We ran HSE06 on cubic Nb-Mn-Rh compound Nb6MnRh in Pm-3 and found that its D(E) averaged from about 0.4 eV below to about 0.4 eV above E_F is 0.599 states/eV per atom.
We ran PBEsol on Ca at the K position in monoclinic potassium thallium telluride KTlTe5 in Cm (1 out of 4) and found that its D(E) averaged from about 0.4 eV below to about 0.4 eV above E_F is 0.240 states/eV per atom.
When Sb at the Ru position in CsCl-type RuV (1 out of 16) is calculated with HSEsol, the D(E) averaged from about 0.4 eV below to about 0.4 eV above E_F is 0.681 states/eV per atom.
When vanadium at the Ta position (next to 8 Mo and 6 Ta) in tetragonal Ta-Mo compound Ta3Mo5 in I4mm (1 out of 12) is calculated with optPBE-vdW, the D(E) averaged from about 0.4 eV below to about 0.4 eV above E_F is 0.552 states/eV per atom.
When vanadium at the Ti position in δ′-dititanium nitride in I41/amd (doped with 5% vanadium) is calculated with HSEsol, the D(E) averaged from about 0.4 eV below to about 0.4 eV above E_F is 0.312 states/eV per atom.
We ran r²SCAN+SOC on a neutral Nb vacancy (site 1 of 2) in rhombohedral zirconium niobium nitride ZrNb2N3 in R32 (cell size N_atoms = 48) and found that its D(E) averaged from about 0.4 eV below to about 0.4 eV above E_F is 0.354 states/eV per atom.
We ran HSE06 on a neutral Mg antisite on the Zr site (12-fold site) in trigonal Mg-Zr-Bi compound MgZr6Bi2 in P31m (cell size N_atoms = 27) and found that its D(E) averaged from about 0.4 eV below to about 0.4 eV above E_F is 0.539 states/eV per atom.
When TiMoSiGe in Pmm2 is calculated with LDA, the D(E) averaged from about 0.4 eV below to about 0.4 eV above E_F is 0.658 states/eV per atom.
When monoclinic Pt3Si is calculated with GAM, the D(E) averaged from about 0.4 eV below to about 0.4 eV above E_F is 0.342 states/eV per atom.
When monoclinic Ta4CN in C2/m is calculated with SG4, the D(E) averaged from about 0.4 eV below to about 0.4 eV above E_F is 0.366 states/eV per atom.
We ran r2SCAN on F substituting for N in Ti4N in Pm-3m (12.5% F) and found that its D(E) averaged from about 0.4 eV below to about 0.4 eV above E_F is 0.901 states/eV per atom.
We ran LDA on monoclinic Sn2GeTe2Se2 in C2/m and found that its D(E) averaged from about 0.4 eV below to about 0.4 eV above E_F is 0.372 states/eV per atom, its G_VRH is 16.10 GPa, its Hill-averaged Young's modulus is 43.81 GPa, its highest zone-center phonon frequency of the computed cell is 179.7 1/cm, its Sn2GeTe4–Sn2GeSe4 mixing energy (C2/m endmembers as reference) is 12.78 meV atom⁻¹ and its Voigt-Reuss-Hill Poisson ratio ν_VRH is 0.360.
When a neutral Cu interstitial in alpha-tungsten diphosphide (cell size N_atoms = 36) is calculated with HISS (remark: doubtful: the average over energy may be far from the value at the Fermi level itself, and can even change the other way), the D(E) averaged from about 0.4 eV below to about 0.4 eV above E_F is 0.177 states/eV per atom.
We ran mBEEF on orthorhombic Y4CSb2 in Fmmm and found that its D(E) averaged from about 0.4 eV below to about 0.4 eV above E_F is 0.696 states/eV per atom.
We ran PBEsol on a neutral In antisite on the Sr site (5-fold site) in hexagonal Ba-Sr-In-Sn compound Ba2Sr3In5Sn in P-6m2 (cell size N_atoms = 33) and found that its D(E) averaged from about 0.4 eV below to about 0.4 eV above E_F is 0.518 states/eV per atom.
We ran PBEsol on EuAgP in P63/mmc and found that its D(E) averaged from about 0.4 eV below to about 0.4 eV above E_F is 2.276 states/eV per atom, its spin polarization ratio near the Fermi energy is 97.32 % and its highest spin magnetic moment among all atomic sites is 6.825 Bohr magnetons.